First-principles data

Task: estimate the r2SCAN+rVV10 result for AgIrNi6 [#123].
Answer: density of states within about 0.2 eV of the Fermi level 0.947 states/eV per atom, spin polarisation near the Fermi level -61.85 % and largest spin moment on one atom 0.935 μB

Task: estimate the r²SCAN result for SnGePb4 [Cm] (-1% uniaxial strain along [010]).
Answer: density of states within about 0.2 eV of the Fermi level 0.203 states/eV per atom, energy relative to the unstrained cell 0.457 meV/atom and uniaxial stress, positive in tension -0.337 GPa

Task: estimate the HSE result for EuPtAl2 [R-3m].
Answer: density of states within about 0.2 eV of the Fermi level 0.393 states/eV per atom, spin polarisation near the Fermi level 46.45 %, shear modulus (Hill average) 38.75 GPa, Young's modulus (Hill average) 96.77 GPa, largest spin moment on one atom 7.126 μB and energy relative to the Cmcm structure 65.49 meV/atom

Q: What does GGA-PBEsol give for Al2NiSc [#63] (+3.6% uniaxial deformation along [100], cell otherwise fixed)?
A: The density of states within about 0.2 eV of the Fermi level is 0.479 states/eV per atom, the energy relative to the unstrained cell is 11.67 meV/atom and the uniaxial stress, positive in tension is 6.559 GPa.

Q: What does GGA-PBEsol give for AuAg2Te2 [C2/m] (-2.4% biaxial strain in the (010) plane)?
A: The density of states within about 0.2 eV of the Fermi level is 0.305 states/eV per atom, the energy relative to the unstrained cell is 7.703 meV/atom and the mean in-plane stress, positive in tension is -2.430 GPa.

Q: What does PBEsol+D3 give for lanthanum bismuthide [#123]?
A: The density of states within about 0.2 eV of the Fermi level is 0.466 states/eV per atom.

Task: estimate the DFT-LDA result for InScSe2 [P4/mmm].
Answer: density of states within about 0.2 eV of the Fermi level 0.690 states/eV per atom and mean Fermi velocity 4.712 10⁵ m/s

Task: estimate the r²SCAN result for CoMn [#221] (+4.5% uniaxial deformation along [001], cell otherwise fixed).
Answer: density of states within about 0.2 eV of the Fermi level 0.804 states/eV per atom, mean Fermi velocity 3.417 10⁵ m/s, spin polarisation near the Fermi level 81.86 %, largest spin moment on one atom 3.064 μB, energy relative to the unstrained cell 22.54 meV/atom and uniaxial stress, positive in tension 11.91 GPa

Q: What does r²SCAN give for Ag3Sn [#194] (under biaxial strain of -1.6% in the (10-10) plane) (remark: doubtful)?
A: The density of states within about 0.2 eV of the Fermi level is 0.259 states/eV per atom.

Task: estimate the PBEsol+SOC result for Co2Ir [#227].
Answer: density of states within about 0.2 eV of the Fermi level 1.499 states/eV per atom, largest spin moment on one atom 1.767 μB and largest orbital moment on one atom, in size 0.084 μB

Task: estimate the BEEF-vdW result for As4Ba3Bi [#71] (remark: doubtful).
Answer: density of states within about 0.2 eV of the Fermi level 0.364 states/eV per atom

Task: estimate the GGA-PBEsol result for NiRh2Ru7 [#156] (under biaxial strain of -3% in the (0001) plane).
Answer: density of states within about 0.2 eV of the Fermi level 0.952 states/eV per atom, energy relative to the unstrained cell 54.61 meV/atom and mean in-plane stress, positive in tension -23.83 GPa